DFT results

WC run on rhombohedral BaPdAgZn [R3m, #160] finished: electronic DOS in a window of about ±0.2 eV centered on the Fermi energy = 0.428 states/eV per atom, mean Fermi velocity ⟨v_F⟩ = 5.727 10⁵ m/s
MACE-MPA-0 (machine-learned potential) run on orthorhombic CoCuTi₂ [Imm2, #44] finished: isotropic shear modulus μ (Hill approximation) = 29.47 GPa, Hill-averaged Young's modulus = 82.10 GPa, Voigt-Reuss-Hill Poisson ratio ν_VRH = 0.393, aggregate compressional wave velocity V_P = 5.059 km s⁻¹, transverse acoustic velocity v_T in polycrystalline form = 2.124 km s⁻¹, Debye temperature from elastic constants = 297.7 K
rVV10 run on rhombohedral Zr₂TiS₃Se₃ [R3, #146] (remark: doubtful: the gap is so narrow that the bands may be inverted) finished: direction-averaged hole mass m_h (harmonic mean) = 0.247 m₀
SevenNet-l3i5 (machine-learned potential) run on tetragonal Au₈Al [I4/mmm, #139] finished: lowest q = 0 optical phonon frequency ν_opt (minus sign if imaginary) = 42.76 cm-1